cubic diamond (carbon), boron interstitial defect, 1 × 10²⁰ cm⁻³ neutral defects, each with 1 unpaired spin; HSE06 (partly with r2SCAN force constants) + T-matrix and Boltzmann transport (remark: the same calculation in r2SCAN missed its lab check; leaves out scattering by the defect's spin or reorientation; from a small supercell, whose images affect the defect strongly); phonon heat conductivity at a temperature of 200 K 1400 W m⁻¹ K⁻¹; phonon heat conductivity at a temperature of 400 K 560 W m⁻¹ K⁻¹; phonon heat conductivity at a temperature of 600 K 459 W m⁻¹ K⁻¹
the reaction H2* → 2 H* on Ru(0001) precovered with 1.3 (Cp) per nm², 1.59 nm² cell; RPBE//rev-vdW-DF2 (remark: not checked against measurements); reaction energy E_rxn, non-interacting separate adsorbates -0.71 eV
4H-carborundum, copper substitutional on carbon, 4H phase, k site of the C sublattice, net charge +3, with off-center relaxation of Cu; PBEsol (partly with r2SCAN force constants) + T-matrix (remark: not checked against measurements; the defect's scattering is probably a little low; a weak resonance can come from the cell's size; from a small supercell, whose images affect the defect strongly); resonance frequency for phonon scattering 2.9 THz
HCHO on the Ni/Si-terminated (111) surface of NiSi; r2SCAN+rVV10//rev-vdW-DF2 (remark: the same calculation in rev-vdW-DF2 missed its lab check); binding energy to the surface (negative if bound) -2.52 eV; ΔE_form with CH4, H2O and H2 gases as the energy reference 0.09 eV
gaseous SiH3(NSi2H6)⁻, doublet, anion of: trisilylamine (TSA); ωB97X-D3(BJ) (remark: the ion is at best metastable); Hirshfeld spin population on the disilylamido ligand 0.15
amorphous InGaZnO4 of low density (5.24 g/cm³), O atom (bonded to 1 In, 1 Ga and 1 Zn; 2.88 Å from the defect) at an O vacancy (charge 0; the missing O was bonded to 2 Ga and 1 Zn; nearest metals Zn at 1.5 Å, Ga at 1.5 Å, Ga at 2.6 Å, In at 3.3 Å and In at 3.8 Å); r²SCAN (remark: such values missed their lab check; a learned potential made the glass; includes a lasting rearrangement of the glass); oxygen-17 quadrupolar coupling C_Q 5.57 MHz; electric field gradient asymmetry parameter 0.54
Si_3≡Si• centre near the interface of SiO2 on Si0.75Ge0.25(001) strained to Si, z = 0.8 Å into Si0.75Ge0.25, with z = 0 at interface 2; HSE06 (remark: one site in one model; one charge is only metastable; this method failed its lab check on Si and SiC); vertical transition level relative to the valence band maximum of Si0.75Ge0.25, q = +1 → 0 -0.10 eV; lattice relaxation energy following the vertical +1 → 0 transition 0.21 eV; ΔQ (+1/0) 2.1 amu^½ Å
cubic Sc2O3 [Ia-3], H on O's site; r²SCAN; number of unpaired electrons in the +1 charge state 0.0; number of unpaired electrons in the 0 charge state 1; number of unpaired electrons in the -1 charge state 0.0; H local moment for q = 0 (PAW sphere) -0.01 μ_B
gas-phase protolysis Rh(Me-amd)(CO)2 + HCOOH → Rh(HCOO)(CO)2 + HMe-amd, HMe-amd: N,N'-dimethylacetamidine, Me-amd: N,N'-dimethylacetamidinate; ωB97M-V//ωB97X-D3(BJ) (remark: this method missed its lab check on transition metals' reaction enthalpies); reaction enthalpy ΔHr (298 K) 10.3 kJ/mol; Gibbs free energy of reaction at 100 °C and 1 bar 8.6 kJ/mol; Gibbs free energy of reaction at 200 °C and 1 bar 7.1 kJ/mol; Gibbs free energy of reaction at 300 °C and 1 bar 5.5 kJ/mol; Gibbs free energy of reaction at 400 °C and 1 bar 3.6 kJ/mol
α-AlF3(01-12) at its fivefold site, reaction Al* + 3 F* + 2 Zn(C2H5)2(g) → Al vacancy + AlF(C2H5)2(g) + 2 ZnF(C2H5)(g) at a top Al atom (originally bonded to 5 F), 1.92 nm² cell; RPBE//r2SCAN+rVV10 (remark: r2SCAN+rVV10 missed its lab check on which materials etch); overall ΔE per removed atom 4.47 eV
cubic AlSb (aluminium antimonide) [F-43m], three-layer twin on (111), both interfaces combined; LDA on r2SCAN geometries; fault-induced potential step ΔV (electron potential energy), crossing towards the cation face 0.007 eV
wurtzite-structure AlN containing 25 at.% calcium and 25 at.% titanium relative to total cations, cell and ions relaxed to zero stress, one Al24Ca12Ti12N48 SQS cell, single ferroelectric domain; PBEsol (remark: the same calculation in r2SCAN+rVV10 missed its lab check); d33 piezoelectric coefficient 21.5 pm/V; d31 piezoelectric coefficient -8.2 pm/V; d15 piezoelectric coefficient -4.0 pm/V; effective piezoelectric coefficient d33,f of a clamped film along c 10.95 pm/V
SiH2CH2CHCH2* dissociation to SiHCH2CHCH2* + H* on Ni-terminated δ-Ni2Si(100) (cell axes ordered b < a < c); rev-vdW-DF2; Si-H bond length in the transition state (breaking bond) 2.50 Å; magnitude of the imaginary frequency at the transition state in the rigid-slab approximation 448 cm^-1; net charge on the adsorbate at the saddle point (Bader partitioning) 0.02 e; zero-point vibrational energy correction to the forward reaction barrier -0.07 eV
α-cristobalite SiO2(101) with 4.9 Si-H per nm², surface Si atom (bonded to 3 O, and to O of the adsorbate; 0.5 Å below the adsorbate-free surface's top heavy atom) beside reacted atomic O (turned into OH (with H from the slab, on Si)), adsorbate coverage of 0.61 per nm²; r2SCAN on r2SCAN+rVV10 geometries (remark: other products may be lower); ground-state QTAIM charge of Si 3.23 e; Si Bader charge (core-hole state, incl. hole charge) 3.50 e
monoclinic hafnium dioxide, arsenic substitutional on oxygen, O site with Hf coordination number 3 and average bond distance 2.08 Å, supercell moment 1 μB for charge +2, 0 μB for charge +1, metastable atomic arrangement for charge +1; HSE06 (remark: it has rearranged away from the named sites; one charge is never the lowest (negative U); such energies were too low in their lab check); vertical emission energy for radiative electron capture at charge state +2 2.05 eV; E_opt (vertical), electron photoionization to the conduction band from charge +1 3.90 eV
gas-phase ion-pair formation e⁻ + IrCp(PF3) → IrCp⁺ + PF3⁻ + e⁻; r2SCAN-D4//ωB97X-D3(BJ) (remark: not checked against measurements; a ground state's spin is unsure); thermodynamic threshold energy at 0 K 9.84 eV